formula	method	remark	ΔE$_{diss}$(0 K) [eV]
gas-phase bond fission of GeCl$_2$ yielding GeCl + Cl	r2SCAN-D4//ωB97X-D3(BJ)	not checked against measurements	4.12
the gas-phase dissociation SiHCl2I → SiHCl2 + I	B2GP-PLYP-D3(BJ)//ωB97X-D3(BJ)	not checked against measurements	3.12